First-principles data

* HfMoSe4 [No. 164]: optB88-vdW density of states within about 0.4 eV of the Fermi level 0.194 states/eV per atom
* SnGeSi2O8 [No. 6], +1.6% uniaxial strain parallel to [001]: rigid-ion Morse (force field) volume 9.5 Å³/atom
* MnAs2O6 [No. 162]: LDA+U magnetic moment 0.56 μB/atom
* Ti3TaCo12 [R-3m]: EAM (force field) volume 12.6 Å³/atom
* MnAl2F9 [No. 63]: r2SCAN meta-GGA largest spin moment on one atom 3.770 μB
* Fe2Pt2PdNi [No. 8], +2.4% uniaxial strain parallel to [100]: EAM (force field) volume 12.9 Å³/atom
* CsBiO2 [No. 15], keeping the RbBiO2 lattice: PET-OMAD-S (machine-learned potential) lowest optical phonon at the zone centre (negative if imaginary) 51.64 cm⁻¹
* In3GaTe2Se2 [F222]: GGA-PBE formation energy -0.32 eV/atom